{"compound": "La₃YO", "space_group": "Pm3̄m, No. 221", "method": "r²SCAN+rVV10", "mass per unit volume [g/cm3]": 6.29, "ΔE vs. competing phases [meV/atom]": 56, "cohesive energy of the solid [eV per atom]": 5.23, "density of states at the Fermi energy [per eV per atom]": 0.72}
{"compound": "MgBe2Te3", "space_group": "Cmc21", "method": "DFT-r2SCAN", "mass per unit volume [g/cm3]": 4.53, "ΔE vs. competing phases [meV/atom]": 34, "cohesive energy of the solid [eV per atom]": 3.32}
{"compound": "LiNb₂Se₄", "space_group": "P3̄m1, No. 164", "method": "r²SCAN+rVV10", "mass per unit volume [g/cm3]": 6.13, "ΔE vs. competing phases [meV/atom]": 19, "cohesive energy of the solid [eV per atom]": 4.86, "density of states at the Fermi energy [per eV per atom]": 0.49}
{"compound": "FeCo₅", "space_group": "P3̄m1, No. 164", "method": "DFT-r2SCAN", "mass per unit volume [g/cm3]": 8.73, "ΔE vs. competing phases [meV/atom]": 9, "cohesive energy of the solid [eV per atom]": 4.78, "density of states at the Fermi energy [per eV per atom]": 0.76}
{"compound": "GaSiO₃", "space_group": "I4₁/a, No. 88", "system": "no spin", "method": "DFT-r2SCAN", "mass per unit volume [g/cm3]": 3.08, "cohesive energy of the solid [eV per atom]": 5.59}
{"compound": "Hf4NiP", "space_group": "I422", "method": "DFT-r2SCAN", "mass per unit volume [g/cm3]": 12.54, "ΔE vs. competing phases [meV/atom]": 20, "cohesive energy of the solid [eV per atom]": 6.30, "density of states at the Fermi energy [per eV per atom]": 0.93}
{"compound": "Sm2Be2GeO7", "space_group": "P-421m", "method": "r²SCAN+rVV10", "mass per unit volume [g/cm3]": 6.17, "ΔE vs. competing phases [meV/atom]": -36}
{"compound": "Sr₃Hg₂In₉", "space_group": "Immm, No. 71", "method": "DFT-r2SCAN", "mass per unit volume [g/cm3]": 7.21, "ΔE vs. competing phases [meV/atom]": 20, "cohesive energy of the solid [eV per atom]": 2.42, "density of states at the Fermi energy [per eV per atom]": 0.31}